Calculated properties

Task: estimate the r2SCAN result for CaV2O5 (Pmmn).
Answer: ΔH_f -2.9 eV per atom

Q: What does r²SCAN+rVV10 give for SnTe (Pm-3m)?
A: The ΔH_f is 0.0 eV per atom.
Measurements on SnTe (Fm-3m) find a formation enthalpy of -61.9 kJ/mol (298.15 K).

Task: estimate the r2SCAN result for ErAu2In (Fm-3m).
Answer: ΔH_f -0.8 eV per atom

Q: What does r2SCAN give for YZr4N4 (I4/m)?
A: The ΔH_f is -1.7 eV per atom.

Q: What does r2SCAN give for TiFeNi6 (Fm-3m)?
A: The ΔH_f is -0.2 eV per atom.

Task: estimate the r2SCAN result for Sr2Rh3Ga (R-3m).
Answer: ΔH_f -0.5 eV per atom

Q: What does r2SCAN give for Zn2SnO4 (P4122)?
A: The ΔH_f is -1.7 eV per atom.

Q: What does r2SCAN give for YAlN2 (Pmc21)?
A: The ΔH_f is -1.6 eV per atom.

Q: What does r2SCAN give for Li2CuSn (Fm-3m)?
A: The ΔH_f is -0.2 eV per atom.

Q: What does r2SCAN give for GdNi3 (R-3m)?
A: The ΔH_f is -0.3 eV per atom.

Q: What does PBEsol give for Sc2Mo (I4/mmm)?
A: The ΔH_f is 0.2 eV per atom.

Q: What does r2SCAN give for In2GaP3 (I-4m2)?
A: The ΔH_f is -0.4 eV per atom.

Task: estimate the r²SCAN+rVV10 result for RaZnBi2 (I4/mmm).
Answer: ΔH_f -0.6 eV per atom

Task: estimate the r2SCAN result for Ni3RhSi4 (P21/m).
Answer: ΔH_f -0.6 eV per atom

Q: What does r²SCAN+rVV10 give for ScGaO3 (Pna21)?
A: The ΔH_f is -3.0 eV per atom.

Task: estimate the r2SCAN result for Ho2Ni12Ge7 (P-6).
Answer: ΔH_f -0.5 eV per atom